First-principles data

At the LDA level, hexagonal BaAuSi (space group P-6m2, No. 187) shows a volume of 25.8 Å3/atom.
At the GFN1-xTB (tight binding) level, rock-salt TiN (space group Fm-3m) (-2.4% biaxial strain in the (111) plane) shows an energy relative to the unstrained structure of 12.78 meV per atom and an average in-plane stress (tensile positive) of -10.12 GPa.
According to HSE06, BeNa2I3Br (space group Cm) (on the lattice of BeAg2I3Br) has a computed band gap of 4.85 eV.
In the lab, ZrO2 (phase not stated) shows a band gap of 5.8 eV. According to DD-RSH-CAM, monoclinic zirconium oxide (space group C2/m, No. 12) has a computed band gap of 7.60 eV.
At the HSE06+D3(BJ) level, triclinic HfTiS2Se2 (space group P1, No. 1) shows a computed band gap of 0.49 eV.
According to PET-OMat-S (machine-learned potential), trigonal CoZn2 (space group P-3m1, No. 164) (remark: without LO-TO splitting) has a top zone-centre optical mode of 243 cm⁻¹.
At the r²SCAN level, zinc-blende beryllium telluride shows a total (electronic + ionic) dielectric constant of 8.2.
At the HSE06 level, Mg4AsSe2Cl (space group I4/mmm) shows a highest phonon frequency at q = 0 for the cell used in the calculation of 279.4 cm⁻¹.
At the r²SCAN level, rhombohedral InAl2B2As5 (space group R3m, No. 160) (+1.12% shear, axes [11-20] and [0001]) shows a computed band gap of 0.00 eV.
At the GGA-PBEsol level, hexagonal LaInAl (space group P63/mmc, No. 194) shows an E_form of -0.49 eV/atom.
According to PET-OMat-S+D3(BJ) (machine-learned potential), trigonal Cd6Zn2Se5Te3 (space group P3m1, No. 156) has a minimum optical phonon frequency ω_min at the Γ point (imaginary modes negative) of 15.25 cm⁻¹.
According to GGA-PBEsol, cubic Ba2MgSeO6 (space group Fm-3m, No. 225) has an incompressibility of 130 GPa.
According to PBEsol+D3(BJ), tetragonal Sr2CaMgO4 (space group I-4m2, No. 119) (remark: doubtful: the cell and its end members may not have kept one structure) has a SrCaO2–SrMgO2 mixing energy (I41/amd endmembers as reference) of 22.52 meV per atom.
According to PET-OMat-S (machine-learned potential), Zr4Ge2CN (space group P-3m1) has an E_form of -1.05 eV/atom.
According to HISS, FeGa2Te4 (space group P-42m) (-2.4% uniaxial strain along [001]) (remark: not the ground state) has a computed band gap of 1.25 eV.
At the PET-MAD-S 1.6 (machine-learned potential) level, B19 MoRh (+1.5% shear, axes [100] and [001]) shows an energy relative to the unstrained structure of 0.983 meV per atom and a shear stress component of 1.455 GPa.
According to r²SCAN+rVV10, triclinic PtTeClF (space group P-1, No. 2) has an incompressibility of 32 GPa.
At the GGA-PBEsol level, cubic Sr2AgAs (space group Fm-3m, No. 225) shows an E_form of -0.71 eV/atom.
According to revTPSS, layered LiMoO2 (space group R-3m, No. 166) (under 4 GPa) has a volume of 8.8 Å3/atom.
At the LDA level, cubic NbNiSn (space group F-43m, No. 216) (under 1.5 GPa) (remark: without LO-TO splitting) shows a top zone-centre optical mode of 232 cm⁻¹.
At the r²SCAN level, rhombohedral Sc2In2AlN5 (space group R3m, No. 160) (under 8 GPa) shows a relative volume change of -3.460 %.
At the optPBE-vdW level, orthorhombic MoPt3 (space group Pmmn, No. 59) shows an average DOS within approximately ±0.2 eV of the Fermi level of 0.748 states/eV per atom.
According to HSE06, orthorhombic Pd6In3Tl2Ga (space group Cmmm, No. 65) has an average DOS within approximately ±0.4 eV of the Fermi level of 0.278 states/eV per atom.
At the r²SCAN level, Pt3Sn2Pb (space group R32) shows a minimum optical phonon frequency ω_min at the Γ point (imaginary modes negative) of 55.03 cm⁻¹.